With TM, we obtain for an ultrathin sheet of TiSn₄S₈Se₂ in C2/m (1 monolayer) a CBM depth below vacuum of 5.7 eV.

Calculations on an ordered Cd₀.₆Zn₀.₄Se₀.₂Te₀.₈(010) slab in Imm2 (8.8-Å-thick slab) with HISS yield a computed direct band gap of 2.389 eV.

Calculations on HgZn₂SSe₂ in I-4m2 with SevenNet-l3i5 (machine-learned potential) yield a volume per atom of 25 Å³/atom.

With DFT-LDA, we obtain for a sheet of Pb2CdI6 in P-31m (1 layer) an E_vac − E_VBM of 6.5 eV.

With HSE06 hybrid DFT, we obtain for a EuIrSn₂(001) slab in Cmcm (15.0-Å-thick slab) a net magnetization of 1.8 μB/atom.

Calculations on a neutral nitrogen interstitial in VSiSb in P4/nmm (24-atom supercell, referenced to the pure elements) with HSE06 hybrid DFT (remark: doubtful: it includes the strain energy of another functional's geometry) yield a defect formation enthalpy ΔH_f of 2.3 eV.

Calculations on SrRh2Ga2 in P4/nmm with r2SCAN meta-GGA yield a unit cell dimension a of 4.369 angstrom, a cell parameter along the c axis of 9.948 angstrom, a density ρ of 7.571 g/cm^3, an average nearest-neighbor distance of 2.643 angstrom and a shortest interatomic distance d_min of 2.492 angstrom.

Calculations on a zinc-for-gallium substitution (next to 8 Ga and 4 Mn) in Mn₂Ga₃ in P4/m (1-in-18 replacement) with r2SCAN meta-GGA yield a D(E) averaged from about 0.4 eV below to about 0.4 eV above E_F of 0.440 states/eV per atom, a degree of spin polarisation around E_F of -17.84 %, a total spin magnetic moment of the cell of 37.34 μ_B and a maximum spin magnetic moment on a single atom of 3.357 μ_B.